First-principles data

Formula  Symmetry  Functional  Result
RbAl(SeO$_3$)(SeO$_4$)  R$\bar{3}$m, #166  r2SCAN shifted to the HSE06 gap  refractive index in the long-wavelength limit 1.68; electronic dielectric constant 2.81; index of refraction at 589 nm 1.70; Δn (long-wavelength limit) 0.071; birefringence at 589 nm 0.076; ν$_d$ 52
HfFeAs  Pnma, #62  r2SCAN meta-GGA  (ρλ)_max (worst transport axis) 36.1 ×10⁻¹⁶ Ω m²